First-principles data

1. nadorite (PbSbO2Cl): r²SCAN+rVV10 energy separation to the next conduction band at the CBM 0.60 eV, minimum splitting between the top two valence bands near the VBM 1.13 eV, lowest hole effective mass in any crystal direction 0.71 m_e, maximum eigenvalue of the hole effective-mass tensor 4.80 m_e, splitting between the spin-up and spin-down valence band maxima 0.00 eV, vertical energy spacing from the valence band edge to the next band below 1.49 eV